Simulation summary

Calculations on H at an interstitial site near the interface of nitrided SiO2 on 4H-SiC(11-20) (on the a-SiO2 side, 2.3 Å from interface 1, bonds: 1 N at charge +1, 1 Si at charge -1) with HISS (remark: one site in one model; a metastable level in HSE06; its depth differs with its charge; the same calculation in HSE06 missed its lab check) yield an E(0/-1) − EV in terms of the 4H-SiC valence band edge of 2.01 eV.